Computed values

r2SCAN run on Mg6SeS5 [Pm] finished: energy of formation = -1.6 eV per atom
PBEsol run on SrCa3Ag2Pd2 intermetallic [P-4m2] finished: energy of formation = -0.4 eV per atom
PBEsol run on V2Co2Au intermetallic [P4/mbm] finished: energy of formation = -0.1 eV per atom
PBEsol run on HfTiVTa2C5 [Pm] finished: energy of formation = -0.7 eV per atom
r2SCAN+D3(BJ)-ATM run on Sn2Mo2S5Se3 [Cm] finished: energy of formation = -0.5 eV per atom
PBEsol run on Hf3ZrRh2 intermetallic [P4/mmm] finished: energy of formation = -0.6 eV per atom
r2SCAN run on KNi2Sb2P2 [Immm] finished: energy of formation = -0.3 eV per atom
PET-OMAD-S+D3(BJ) (machine-learned potential) run on hafnium tin sulfide (HfSn2S6) [P-31m], two-dimensional crystal, 1-layer-thick film finished: energy of formation = -0.8 eV per atom
HSE06 run on BaPt2CuGa4 [R-3m] (remark: doubtful: it includes the strain energy of another functional's geometry) finished: energy of formation = -0.6 eV per atom
r2SCAN run on cesium potassium thallium selenide (CsKTl2Se4) [I422] finished: energy of formation = -0.8 eV per atom
LDA run on SnSeTe [C2/m] (remark: doubtful: it includes the strain energy of another functional's geometry) finished: energy of formation = -0.2 eV per atom
LDA run on Pb2Sn2S3Se [P4mm] (remark: doubtful: it includes the strain energy of another functional's geometry) finished: energy of formation = -0.5 eV per atom
PBEsol run on Ba2MgSn6 intermetallic [P-3m1] finished: energy of formation = -0.5 eV per atom
PET-OMat-S (machine-learned potential) run on Sc2ZrN2 [R-3m] finished: energy of formation = -1.6 eV per atom
PET-OMAD-S (machine-learned potential) run on CsKZnSn intermetallic [Ama2] finished: energy of formation = -0.2 eV per atom
mBEEF run on V5Sn intermetallic [Cmmm] (remark: doubtful: it includes the strain energy of another functional's geometry) finished: energy of formation = -0.1 eV per atom
rev-vdW-DF2 run on bismuth selenide (Bi3Se4) [R-3m], two-dimensional crystal, 1-layer-thick film finished: energy of formation = -0.3 eV per atom
SevenNet-l3i5 (machine-learned potential) run on PtCu2Al [I-4m2] finished: energy of formation = -0.5 eV per atom
HSE06 run on WMoS2Te2 [Pm] (remark: doubtful: it includes the strain energy of another functional's geometry) finished: energy of formation = -0.5 eV per atom
SevenNet-0 (machine-learned potential) run on Hf3N4 [R-3m] finished: energy of formation = -1.7 eV per atom
r2SCAN run on WCo8 [I4/mmm] (remark: doubtful: it includes the strain energy of another functional's geometry) finished: energy of formation = 0.1 eV per atom
HSE06 run on Mg3Y3CuZn2 intermetallic [P-62m] (remark: doubtful: it includes the strain energy of another functional's geometry) finished: energy of formation = -0.3 eV per atom
PET-MAD-S 1.6 (machine-learned potential) run on Sr4PSbICl [P2/m] finished: energy of formation = -1.8 eV per atom
optB86b-vdW run on niobium vanadium boride (Nb2V2B3) [C2/m] (remark: doubtful: it includes the strain energy of another functional's geometry) finished: energy of formation = -0.4 eV per atom